Calculated properties

Formula & Space group & Case & Method & Remark & Electrical resistivity in the T → 0 limit [μΩ-cm] & Specific residual resistivity of the defects ρ$_0$/c [μΩ cm per % of sites] \\
\hline
tungsten & Im-3m & indium atoms randomly occupying tungsten lattice sites, defect-to-lattice-site ratio 12.0:100, frozen ions, orientationally averaged & LDA + Kubo-Greenwood on PBEsol geometries & spin-orbit coupling, which is left out, would probably raise it & 132 & 11 \\